First-principles data

| Crystal | Case | Theory | Remark | Result |
|---|---|---|---|---|
| 2H-WS₂ (P63/mmc) substitutionally doped with niobium to 5.7×10²⁰ cm⁻³ (3.12% of the tungsten sites) | bulk layered crystal, periodic array of neutral dopants, at the undoped r2SCAN+rVV10 lattice | r2SCAN+rVV10 | not checked against measurements | mean linear lattice strain if the cell were freed -0.063 %; lattice strain along c if the cell were freed -0.678 %; lattice strain perpendicular to c if the cell were freed 0.245 %; linear lattice strain per dopant density -1.09 Å³; calculated change in the band gap from the dopants' lattice strain alone -0.038 eV |
| InAs (F-43m) with O on 3.7% of the As sites (6.6×10²⁰ cm⁻³) | periodic array of neutral dopants, at the undoped r2SCAN+rVV10 lattice | r²SCAN | not checked against measurements | mean linear lattice strain if the cell were freed -0.517 %; linear lattice strain per dopant density -7.86 Å³; calculated change in the band gap from the dopants' lattice strain alone 0.085 eV |
| Ge (Fd-3m) substitutionally doped with 1.4×10²¹ cm⁻³ As (3.12 at.%) | periodic array of neutral dopants, at the undoped r2SCAN lattice | r²SCAN | rough, as the carriers share unlike valleys | mean linear lattice strain if the cell were freed 0.316 %; linear lattice strain per dopant density 2.31 Å³ |
| SiC (polytype 3C, space group F-43m, dopant Bi, C-site dopant occupancy 3.12%, concentration 1.5×10²¹ cm⁻³) | periodic array of neutral dopants, at the undoped r2SCAN lattice | r²SCAN | not checked against measurements | mean linear lattice strain if the cell were freed 1.238 %; linear lattice strain per dopant density 8.19 Å³; calculated change in the band gap from the dopants' lattice strain alone 0.024 eV |
| InGaZnO₄ (R3m) with [Hf_Ga] = 7.7×10²⁰ cm⁻³ (6.25% of all Ga sites) | crystal with Ga and Zn in separate layers, periodic array of neutral dopants, at the undoped r2SCAN lattice | r²SCAN | not checked against measurements | mean linear lattice strain if the cell were freed 0.323 %; lattice strain along c if the cell were freed 0.311 %; lattice strain perpendicular to c if the cell were freed 0.329 %; linear lattice strain per dopant density 4.22 Å³; calculated change in the band gap from the dopants' lattice strain alone -0.037 eV |
| 2H-MoS2 (P63/mmc) with N on 6.25% of the S sites (2.3×10²¹ cm⁻³) | bulk layered crystal, periodic array of neutral dopants, at the undoped r2SCAN+rVV10 lattice | r2SCAN+rVV10 | not checked against measurements | mean linear lattice strain if the cell were freed -0.413 %; lattice strain along c if the cell were freed -0.371 %; lattice strain perpendicular to c if the cell were freed -0.433 %; linear lattice strain per dopant density -1.79 Å³; calculated change in the band gap from the dopants' lattice strain alone -0.012 eV |
| 7.6×10²⁰ cm⁻³ Sn-doped SiC (polytype 3C, F-43m, C-site dopant fraction 1.56%) | periodic array of neutral dopants, at the undoped r2SCAN lattice | r²SCAN | not checked against measurements | mean linear lattice strain if the cell were freed 0.606 %; linear lattice strain per dopant density 8.02 Å³; calculated change in the band gap from the dopants' lattice strain alone 0.012 eV |
| bulk Si (Fd-3m) containing Al_Si defects at a site fraction of 1.85% (9.2×10²⁰ cm⁻³) | periodic array of neutral dopants, at the undoped r2SCAN lattice | r²SCAN | - | mean linear lattice strain if the cell were freed 0.168 %; linear lattice strain per dopant density 1.83 Å³ |